| formula | case | theory | remark | minimum energy thermochemically required for the reaction at 0 K [eV] |
|---|---|---|---|---|
| the gas-phase dissociative ionization e⁻ + MgCp(NCO) → MgCp⁺ + NCO + 2 e⁻ | - | ωB97M-V//ωB97X-D3(BJ) | not checked against measurements | 11.36 |
| the gas-phase dissociative ionization e⁻ + NiF(OH) → NiF⁺ + OH + 2 e⁻ | - | CCSD(T)//ωB97X-D3(BJ) | not checked against measurements | 13.45 |
| the gas-phase dissociative ionization e⁻ + SiH2(PMe3) → SiH2⁺ + PMe3 + 2 e⁻ | - | PBE0-D3(BJ)//ωB97X-D3(BJ) | not checked against measurements | 10.83 |
| the gas-phase dissociative electron attachment e⁻ + Al(nPr)Cl → AlCl + nPr⁻ | - | CCSD(T)//ωB97X-D3(BJ) | not checked against measurements | 1.27 |
| the gas-phase dissociative electron attachment e⁻ + SnH2(py) → SnH2⁻ + pyridine | py: pyridine | CCSD(T)//ωB97X-D3(BJ) | not checked against measurements | -0.22 |
| gas-phase dissociative ionization e⁻ + MoEt → Mo⁺ + C2H5 + 2 e⁻ | - | B2GP-PLYP-D3(BJ)//ωB97X-D3(BJ) | not checked against measurements | 8.89 |
| dissociative electron attachment to gas-phase Si(CF3)2 producing Si(CF3)⁻ and CF3 | - | ωB97M-V//ωB97X-D3(BJ) | not checked against measurements | 1.33 |
| gas-phase dissociative ionization e⁻ + 1-C6H12 → nPr⁺ (rearranged) + allyl + 2 e⁻ | parent molecule: 1-hexene, allyl: allyl radical | r²SCAN-D4//ωB97X-D3(BJ) | - | 9.91 |
| gas-phase dissociative ionization e⁻ + EtCHO → CH3CH2CO⁺ + H + 2 e⁻ | parent molecule: propanal | ωB97M-V//ωB97X-D3(BJ) | - | 10.49 |
| gas-phase dissociative ionization e⁻ + GaMe2(tBu) → GaMe2⁺ + tBu + 2 e⁻ | - | B2GP-PLYP-D3(BJ)//ωB97X-D3(BJ) | not checked against measurements | 8.62 |
| dissociative (e,2e) ionization of gas-phase ZrCl3(NCO) to NCO⁺ and neutral ZrCl3 | - | ωB97M-V//ωB97X-D3(BJ) | not checked against measurements | 16.63 |
| gas-phase dissociative attachment (e + SnCl2(OH) → OH⁻ + SnCl2) | - | r²SCAN-D4//ωB97X-D3(BJ) | not checked against measurements | 0.33 |